DFT results

ordered CdBiS2I0.5Br0.5 (No. 8), +3.6% biaxial strain in the (001) plane, other dimensions held / DFT (PBEsol) / reciprocal of the direction-averaged inverse hole effective mass 0.912 m₀ / E(ε) − E(0) 16.74 meV per atom / ⟨σ∥⟩ (tension positive) 2.760 GPa
B2 CoFe / DFT (PBEsol) / enthalpy of formation 0.0 eV atom⁻¹
cubic rubidium hexafluorosilicate (No. 225), +1% uniaxial strain along [001] / DFT (PBEsol) (remark: doubtful) / reciprocal of the direction-averaged inverse hole effective mass 7.927 m₀
CoAg (No. 166) / DFT (PBE) / volume per atom 15 Å^3/atom
Sn2GeSeTe2 (No. 156), -0.5% biaxial strain in the (0001) plane / GLLB-SC / me* 0.15 m₀
Be2Cd4SeTe5 (Pmm2) / PET-MAD-S 1.6 (machine-learned potential) (remark: without LO-TO splitting) / maximum zone-center phonon frequency (no LO-TO splitting) 440 cm-1
GaAlP2 (P-4m2), +1.5% uniaxial strain along [001] / PET-MAD-S 1.6 (machine-learned potential) / volume per atom 21 Å^3/atom
Ca3In (No. 225) / rSCAN / average DOS within approximately ±0.2 eV of the Fermi level 0.656 states/eV per atom / average band velocity magnitude at EF 4.286 10⁵ m/s
GeSnO4 (Cmmm), +3% uniaxial strain along [010], other dimensions held / DFT (PBEsol) / lowest optical phonon frequency at Γ (imaginary shown as negative) 122.9 cm-1
WTi3N4 (No. 164) / DFT (PBEsol) / average DOS within approximately ±0.2 eV of the Fermi level 0.402 states/eV per atom
Ge3Si7 (R3m), -1.6% biaxial strain in the (010) plane / Tersoff (force field) / volume per atom 20 Å^3/atom
MgZnAsF (P-6m2) / PBE+D3 (remark: doubtful: the gap is so narrow that the bands may be crossed or inverted) / calculated smallest direct gap 0.118 eV